HSE06 hybrid DFT predicts that an O vacancy near the SiO2 interface on the polar faces of 4H-SiC (model 3) (d = 3.2 Å into a-SiO2 from interface 1, 4H-SiC(0001) Si face / a-SiO2, 2 Si nearest neighbors) (remark: one site in one model) has a net spin moment (charge state +2) of 0.00 μB and a shortest distance across the vacancy, Si-Si (charge state +2) of 4.20 Å.
HSE06 hybrid DFT predicts that As-vacancy defect near the interface between Al2O3 and In0.5Ga0.5As(110) (depth 5.0 Å into In0.5Ga0.5As from interface 1 (top In0.5Ga0.5As(110)/Al2O3 interface), bonded to 2 Ga and 2 In) (remark: one site in one model) has a net spin moment (charge state -2) of 1 μB, a shortest distance across the vacancy, Ga-In (charge state -2) of 2.76 Å and a largest Hirshfeld spin of one atom, on In (charge state -2) of 0.20 μB.